Calculated properties

Q: What does DFT (PBEsol) give for wurtzite HgTe in P63mc (at 0.5 GPa)?
A: The relative enthalpy ΔH vs. the P3221 polymorph is -17.00 meV atom⁻¹.

Q: What does PET-OMAD-S (machine-learned potential) give for selenium in P3121, trigonal (at p = 1 GPa) (remark: doubtful: it includes the strain energy of another functional's geometry)?
A: The relative enthalpy ΔH vs. the P3221 polymorph is 0.250 meV atom⁻¹.